First-principles data

a-InGaO (In:Ga = 1:2), O atom (bonded to 1 In and 2 Ga at 1.83 to 2.12 Å) (the higher in coupling of 2 such), pristine, quenched model 3
functional: r2SCAN
remark: such values missed their lab check; a learned potential made the glass
¹⁷O NMR quadrupolar coupling parameter C_Q: 4.84 MHz
quadrupole asymmetry parameter η: 0.13

V_O with 2 added F near the m-HfO2(001)/a-SiO2 interface, in the amorphous SiO2, 2.0 Å away from interface 1
functional: HISS
remark: one site in one model; not checked against measurements
passivation reaction energy (negative if exothermic) exchanging atoms with F2 molecules (Fermi level at mid-gap of monoclinic HfO2): -7.69 eV
passivation reaction energy (negative if exothermic) from 2 HF, releasing H2 (Fermi level at mid-gap of monoclinic HfO2): -1.61 eV

BN in No. 216, complex of a Be-on-B substitution and a N monovacancy, charge -1, spin 1/2, about Cs symmetry, nucleus: B with 4 N at 1.54 to 1.57 Å, 2.48 Å from the atom with the most spin, mean of 2 alike
functional: HSE06
boron-11 quadrupole coupling constant (QCC): -0.26 MHz
η: 0.27
integrated spin magnetization in the atom's Voronoi volume: 0.018 electrons
local s-channel spin population (PAW-sphere projection): 0.004 electrons
p-projected spin magnetization within the atom's PAW sphere: 0.010 electrons

FeSi-type RuSi, Mn interstitial defect
functional: r²SCAN with HSE06 band edges
remark: an unsure finite-size correction; a lower state may be missing; spin-orbit coupling matters here, and is left out; less sure for a partly filled d or f shell; a charge may not be stable; this method missed its lab check
ε(3+/2+) − Ev: 0.16 eV
Ec − ε(3+/2+): 0.58 eV
ε(2+/+) − Ev: 0.38 eV
Ec − ε(2+/+): 0.36 eV
ε(+/0) − Ev: 0.41 eV
Ec − ε(+/0): 0.33 eV

a Ga dangling bond (backed by three N) near the interface of SiO2 on the polar faces of Al0.25Ga0.75N, 0.6 Å into the Al0.25Ga0.75N from interface 1, the metal face, (0001), of Al0.25Ga0.75N against SiO2, total charge 0, reaction: among the atoms of Ga• + NH3, a step that breaks N-H and forms Ga-H
functional: HSE06
remark: one path at one site in one model; a more direct path may be much lower; not checked against measurements
forward barrier height: 1.48 eV
reverse barrier: 0.05 eV

Ru in No. 194, solute Mn on the (0001) surface, close-packed A step with fourfold microfacet, stepped (01-19) without reconstruction (A and B steps alternate, average terrace width 10.5 Å), substitutional Mn_Ru in the step-edge row, 8.1 Å of step per Mn
functional: r²SCAN+rVV10 on rescaled PBEsol geometries
remark: this functional magnetizes the slab
atomic magnetic moment of manganese: 3.9 Bohr magnetons

(0001) surface of β-Si3N4 with NH2 and NH coverages of 6.0 and 6.0 nm⁻², Si atom (in Cl4H3N2Si2; bonded to N, Cl and Si, and to N of the surface) of the adsorbed product of the step N-Si(SiCl3)Cl2* + N2H4 → N-Si(SiCl3)Cl(NHNH2)* + HCl (earlier: Si2Cl6 binds at N-H and loses Cl as HCl; SiCl3 = trichlorosilyl), at a coverage of 0.67/nm²
functional: HSE06 ΔSCF on r²SCAN+rVV10 geometries
remark: its lab check passed, but had no case like this; the product may have lower forms
Si 2p3/2 core-level binding energy (CLBE, from the surface's pre-adsorption vacuum level, aligned to one measured peak): 106.09 eV
Si 2p3/2 BE shift from the substrate signal: 1.41 eV

zinc-blende SiGe in F-43m, interstitial Mn, an ordered alloy, charge +1, spin 2, about C3v symmetry, nucleus: Si with 4 Ge at 2.39 to 2.40 Å, 4.61 Å from the atom with the most spin, mean of 6 alike
functional: HSE06
remark: the isotropic part lacks core polarization
eigenvalue of A(²⁹Si) closest to zero: -2.16 MHz
²⁹Si hyperfine parameter A2 (principal values ordered by magnitude): -2.27 MHz
²⁹Si A-tensor eigenvalue of greatest magnitude: -3.10 MHz

gaseous LaCl2(OtBu), name: (tert-butoxo)dichlorolanthanum
functional: r²SCAN-D4//ωB97X-D3(BJ)
remark: not checked against measurements
first vertical ionization energy: 9.19 eV
ionization energy (adiabatic): 8.74 eV
vertical electron affinity (VEA): 1.02 eV
adiabatic EA: 1.08 eV
vertical photodetachment energy of the anion: 1.20 eV

H adatom on Mo(321) precovered with 9.0 CO per nm², 1.11 nm² surface supercell
functional: rev-vdW-DF2
remark: the layer has a lower arrangement that the search missed; the search may have missed a lower arrangement of the layer
nearest-neighbour H_ads–Mo_surf distance: 1.92 Å

initially bare W(110), after adding 14.2 O per nm², one impact of a neutral 15 eV Ar atom, incident along the normal, aimed at a point 0.1 Å from the middle of the widest gap between the top atoms, on a line that passes 1.47 Å from O 1.2 Å above the top and 1.59 Å from O 1.2 Å above the top, slab at 0 K
functional: r²SCAN molecular dynamics
remark: one trajectory, not a mean
max. Ar depth relative to the highest host atom (positive below, negative above): -1.64 Å
minimum over time of the distance from the projectile to the nearest O atom: 1.96 Å
minimum over time of the distance from the projectile to the nearest W atom: 2.05 Å
energy of the most energetic W recoil in the target: 0.77 eV
energy of the most energetic O recoil in the target: 1.27 eV

Mo3Si in Pm-3n, Fe migration by the vacancy mechanism, on Mo's site, paired with a vacancy of Mo
functional: RPBE on r²SCAN geometries
remark: not checked against measurements
solute–vacancy binding energy (positive = attractive): 0.14 eV